Calculated properties

- hydroxylated hexagonal La2O3(0001), with 10.0 OH per nm², surface O atom (bonded to 2 La, and to Hf of the adsorbate; 0.2 Å below the adsorbate-free surface's top heavy atom) beside the adsorbed product of the step O-H* + Hf(NEtMe)4 → O-Hf(NEtMe)3* + HNEtMe, coverage 0.83 per nm²: r2SCAN+rVV10 (remark: one of several forms of this termination; the surface is metastable, as it has a lower form; the product may have lower forms) interatomic distance between bonded O and La atoms 2.50 Å, surface–adsorbate O–Hf bond length 1.94 Å